compound; case; theory; remark; log₁₀(r(Mo(110))/r(hydroxylated Si3N4)), T = 150 °C; log₁₀(r(Mo(110))/r(hydroxylated Si3N4)), T = 250 °C; log₁₀(r(Mo(110))/r(hydroxylated Si3N4)), T = 350 °C
bare Mo(110) vs. β-Si3N4(0001) (6.0 nm⁻² OH, 6.0 nm⁻² NH); initial uptake of bis(cyclopentadienyl)dihydridomolybdenum with no inhibitor, p_precursor = 10 Pa; transition-state theory on rev-vdW-DF2//r2SCAN+rVV10 (no better than guessing on published processes); "this method missed its lab check on sticking probabilities; first steps on ideal surfaces, not a film's selectivity; the slab has a lower form; this approach missed its lab check on selectivity; uptake on Mo(110) may be too high"; 14.2; 12.3; 11.0